DFT results

At the r²SCAN+rVV10 on r²SCAN geometries level, one impact of a neutral 5 eV F atom on (2×1)-reconstructed silicon (100) surface with one bromine atom bonded to each dimer atom (incident along the normal, aimed at a point 0.1 Å from the highest Si atom, on a line that passes 0.77 Å from Br 2.1 Å above the top and 0.10 Å from Si at the top, slab at 0 K, at the moment of the greatest force on the projectile) (remark: not checked against measurements; one trajectory, not a mean) shows a potential energy V (zero for the slab at rest with the projectile far away) of 2.73 eV.